DFT results

1. ZrVFe (Amm2): r2SCAN states at the Fermi level per eV per atom of its element (Zr 4d) 0.56, states at the Fermi level per eV per atom of its element (V 3d) 0.73, states at the Fermi level per eV per atom of its element (Fe 3d) 0.34
2. Mg2CuN (Cmcm, No. 63): r2SCAN states at the Fermi level per eV per atom of its element (Cu 3d) 0.049, states at the Fermi level per eV per atom of its element (N 2p) 0.19
3. Ca4Mg2Zn3 (C2/m, No. 12): r2SCAN states at the Fermi level per eV per atom of its element (Ca 3d) 0.83, states at the Fermi level per eV per atom of its element (Zn 3d) 0.006
4. Y2ZnGa (P4/mmm, No. 123): r2SCAN states at the Fermi level per eV per atom of its element (Y 4d) 0.94, states at the Fermi level per eV per atom of its element (Zn 3d) 0.017, states at the Fermi level per eV per atom of its element (Ga 4s) 0.027, states at the Fermi level per eV per atom of its element (Ga 4p) 0.21
5. La6Pt2AsSe3 (C2/m, No. 12): r2SCAN+rVV10 states at the Fermi level per eV per atom of its element (La 5d) 0.99, states at the Fermi level per eV per atom of its element (La 4f) 0.093, states at the Fermi level per eV per atom of its element (Pt 5d) 0.12, states at the Fermi level per eV per atom of its element (As 4s) 0.003, states at the Fermi level per eV per atom of its element (As 4p) 0.067, states at the Fermi level per eV per atom of its element (Se 4p) 0.090
6. Mn2VSe4 (C2/m, No. 12): r2SCAN states at the Fermi level per eV per atom of its element (Mn 3d) 0.20, states at the Fermi level per eV per atom of its element (V 3d) 0.88, states at the Fermi level per eV per atom of its element (Se 4p) 0.35
7. Y4PtGa12 (Im-3m, No. 229): r2SCAN states at the Fermi level per eV per atom of its element (Y 4d) 0.23, states at the Fermi level per eV per atom of its element (Pt 5d) 0.085, states at the Fermi level per eV per atom of its element (Ga 4s) 0.049, states at the Fermi level per eV per atom of its element (Ga 4p) 0.13
8. CrRh3S4 (P-43m): r2SCAN states at the Fermi level per eV per atom of its element (Cr 3d) 0.88, states at the Fermi level per eV per atom of its element (Rh 4d) 0.70, states at the Fermi level per eV per atom of its element (S 3p) 0.35